Calculations on the band of the symmetric C-H stretch of CH3 bonded to C (3 modes per cell) at the reacting site after the step O-H* + Hf(OEt)4 → O-Hf(OEt)3* + EtOH on (101) surface of α-cristobalite SiO₂ with 4.9 Q³ silanols/nm² (cell area 1.6 nm²) with r2SCAN+rVV10 (remark: the product may have lower forms) yield an average bond length for the stretching mode of 1.094 angstrom and an axial component of the bond's Cartesian interatomic force constant of 29.7 eV/Å².